When SiSe2 (phase not stated) is measured, the band gap is 2.4 eV. DFT (LDA) gives SiSe2 (P3221) a computed bandgap of 1.3 eV.

DFT-PBE predicts that cubic GeHfO6Sr2 (Fm-3m, #225) (on the lattice of Sr2HfSnO6) has a computed bandgap of 2.9 eV.

DFT-PBEsol gives HfTiSi2 (Cmmm) an average volume per atom of 16 Å3/atom.

DFT-PBE predicts that delta-WN (P-6m2) (+1.5% uniaxial strain along [11-20]) has an electronic DOS in a window of about ±0.2 eV centered on the Fermi energy of 0.519 states/eV per atom, an average vF of 6.929 10⁵ m/s, a ΔE vs. the undeformed cell of 3.562 meV/atom and an applied uniaxial stress (σ > 0 for tension) of 7.428 GPa.

Experiment gives CsI (Pm-3m) a band gap of 6.3 eV (B2 (CsCl-type)). HSE06@PBE gives CsCl-type CsI a computed bandgap of 4.7 eV.

DFT (r2SCAN) predicts that trigonal BSn2Ta (P3m1, #156) has a softest optical mode frequency at q = 0 (negative if unstable) of 77.37 cm⁻¹.

DFT-PBEsol gives Ge6S5Se (P-3m1) an average volume per atom of 19 Å3/atom.

DFT (r2SCAN) gives tetragonal Al3Mo5 (I4/mcm, #140) a heat of formation of -0.2 eV atom⁻¹.